Computed values

1. tetragonal intermetallic Mo6CoPt (space group P4/mmm): PBEsol+DMFT max. long-lived d moment (PM state) 0.450 μB, largest instantaneous d-shell moment m_inst 1.767 μB
2. monoclinic tantalum molybdenum silicide (TaMo4Si3) (space group C2/c), neutral Mo-on-Ta antisite defect (MoTa), simulation box of 32 atoms: r2SCAN mean outward displacement of first-shell atoms from the defect site -0.042 Å, largest displacement of a host atom 0.061 Å
3. tetragonal intermetallic CoNi2Ir (space group P4/mmm): vdW-DF2 net spin moment 0.92 μB per atom
4. monoclinic copper vanadium oxide (Cu3V2O8) (space group P21/c): PBEsol (remark: not the ground state; doubtful: the moment doesn't fit the electron count, so bands are partly filled on this k-mesh) density of states N(E) averaged over approximately EF ± 0.4 eV 0.276 states/eV per atom, spin polarization ratio near the Fermi energy -24.52 %, maximum local spin moment 0.551 μB
5. AsP, Pb substitutional on As (PbAs) in a sheet, 1 of 16 replaced: HSE06 (remark: doubtful: a missing or small moment may come from starting with too little spin, or none) ΔE_sub 1.49 eV
6. Zr2Co2Cu (space group P4/mbm), (100) surface, 13.2 Å film: vdW-DF2 vacuum work function 3.95 eV
7. (11-20) hexagonal V4N2PAs surface (space group P-6m2), 7.5 Å thick: r2SCAN+SOC theoretical energy gap 0.00 eV
8. trigonal AlAsSiS (space group P3m1), 2D sheet, 1 ML: evGW0@r2SCAN theoretical energy gap 3.26 eV
9. trigonal scandium rhodium arsenide (Sc6RhAs2) (space group P31m): HISS density of states N(E) averaged over approximately EF ± 0.4 eV 0.701 states/eV per atom
10. Zr5TaAsN5 (space group Cm), close pair: LDA density of states N(E) averaged over approximately EF ± 0.4 eV 0.350 states/eV per atom
11. FeCo2PdNi4 (space group Pmmm): r2SCAN-L density of states N(E) averaged over approximately EF ± 0.4 eV 0.942 states/eV per atom, spin polarization ratio near the Fermi energy -66.03 %, maximum local spin moment 2.773 μB
12. NiCu (space group R-3m): r2SCAN+rVV10 net spin moment 0.31 μB per atom